DFT results

Crystal & System & Theory & Remark & Result \\
\hline
4H-SiC (P63mc) doped with beryllium to 1.3×10²¹ cm⁻³ (2.78% of the carbon sites) & r2SCAN cell dimensions of the dopant-free crystal, periodic neutral dopants, k site 4-fold coordinated by Si, local point group 3m, spin-orbit effects excluded & r²SCAN & not checked against measurements; another form is close in energy, and other methods may prefer it & magnetic moment per dopant atom 2 Bohr magnetons; local magnetic moment of Be 0.41 Bohr magnetons; magnetic moment on the ligands of Be 0.39 Bohr magnetons \\
heavily thallium-doped 3C-SiC (F-43m, doping concentration 1.5×10²¹ cm⁻³, 3.12% C-site substitution) & periodic neutral impurities, r2SCAN lattice of the undoped host, spin-orbit coupling neglected & TASK on r²SCAN geometries & not checked against measurements & magnetic moment per dopant atom 1.05 Bohr magnetons; local magnetic moment of Tl 0.24 Bohr magnetons; magnetic moment on the ligands of Tl 0.20 Bohr magnetons \\
AlAs (F-43m) at 6.25% O occupancy of the As site (1.4×10²¹ O atoms per cm³) & periodic dopant array, charge state q = 0, cell fixed to the undoped r2SCAN lattice, local symmetry 3m, no SOC & HSE06 on r²SCAN geometries & not checked against measurements & magnetic moment per dopant atom 1 Bohr magnetons; local magnetic moment of O 0.05 Bohr magnetons; magnetic moment on the ligands of O 0.16 Bohr magnetons \\
GaP (F-43m) at 6.25% O occupancy of the P site (1.5×10²¹ O atoms per cm³) & periodic neutral impurities, r2SCAN lattice of the undoped host, spin-orbit coupling neglected & HSE06 on r²SCAN geometries & not checked against measurements & magnetic moment per dopant atom 0.50 Bohr magnetons; local magnetic moment of O 0.01 Bohr magnetons; magnetic moment on the ligands of O 0.12 Bohr magnetons \\
heavily zinc-doped 3C-SiC (F-43m, doping concentration 1.5×10²¹ cm⁻³, 3.12% Si-site substitution) & periodic neutral impurities, r2SCAN lattice of the undoped host, spin-orbit coupling neglected & LAK on r²SCAN geometries & not checked against measurements; its carriers are neither clearly free nor bound & magnetic moment per dopant atom 2 Bohr magnetons; local magnetic moment of Zn 0.18 Bohr magnetons; magnetic moment on the ligands of Zn 0.66 Bohr magnetons \\
3C-SiC (F-43m) with Zn on 3.12% of the C sites (1.5×10²¹ cm⁻³) & periodic array of neutral dopants, at the undoped r2SCAN lattice, no spin-orbit coupling & HSE06 on r²SCAN geometries & not checked against measurements & magnetic moment per dopant atom 2 Bohr magnetons; local magnetic moment of Zn 0.40 Bohr magnetons; magnetic moment on the ligands of Zn 0.44 Bohr magnetons \\
Ti-doped ZnO (P63mc, 6.25% of Zn sites substituted, 2.6×10²¹ cm⁻³) & neutral dopant array, unrelaxed cell (undoped r2SCAN lattice), site symmetry m, SOC off & TASK on r²SCAN geometries & not checked against measurements; another form is close in energy, and other methods may prefer it & magnetic moment per dopant atom 1.09 Bohr magnetons; local magnetic moment of Ti 1.03 Bohr magnetons; magnetic moment on the ligands of Ti -0.12 Bohr magnetons \\